Simulation summary

According to r²SCAN+rVV10, an antipolar Pbca HfO$_2$ (001) slab in vacuum (6 cation layers) (Miller indices on a 10.0 × 5.2 × 5.0 Å lattice, bare, 1 La dopant(s) on Hf sites + 1 H interstitial(s) per 52 Å², dopants in the first cation plane) (remark: this method missed its lab check; includes a rearrangement of a face with the dopants in the middle) has an energy change on moving La from the middle of the film to the given site (negative if favorable) of -2.792 eV per La.
At the PBEsol on r²SCAN+rVV10 geometries level, a polar o-phase (Pca21) ZrO$_2$ (001) film with 6 layers of metal ions and vacuum on both sides (polar c axis, 1 × 2 in-plane cell, 2 OH⁻/H⁺ pairs (OH⁻ added to the positive face, H⁺ to the negative face), La_Zr and F_O co-doping at 1 and 1 per 53 Å² cell, dopants at the negative face in its outermost cation layer) (remark: the same calculation in r2SCAN+rVV10 missed its lab check; includes a rearrangement of a face with the dopants in the middle) shows an energy change on moving La from the middle of the film to the given site (negative if favorable) of -1.451 eV per La.
At the PBEsol on r²SCAN+rVV10 geometries level, a free-standing (100) film of 6 cation layers cut from polar orthorhombic (Pca21) Hf0.5Zr0.5O2 (polar axis c, Hf and Zr in alternate planes, 1×2 cell, bare, doped with 1 La for Hf and 1 F for O per 51 Å² cell, dopants in the outermost cation layer at the face with the lower vacuum level before doping) (remark: the same calculation in r2SCAN+rVV10 missed its lab check; the doped film is only metastable) shows an energy change on moving La from the middle of the film to the given site (negative if favorable) of -2.077 eV per La.